{"formula": "amorphous InGaZnO4", "case": "Zn atom (bonded to 3 O and 1 H; to 4 O without the defect; 1.87 Å from the defect) at an O vacancy holding one H (charge -1; as H on metal; the missing O was bonded to 1 In, 1 Ga and 2 Zn; nearest metals Ga at 1.7 Å, Zn at 2.0 Å, Zn at 2.4 Å, In at 3.1 Å and Ga at 3.2 Å)", "xc": "LAK on r2SCAN geometries", "remark": "such values missed their lab check; a learned potential made the glass; it may ionize in a larger cell; metals trap two of the electrons, and in HSE06 such forms are almost never as stable as charge +1; the sign means little, as η is near 1", "⁶⁷Zn quadrupole coupling C_Q (eQV_zz/h) [MHz]": 8.7}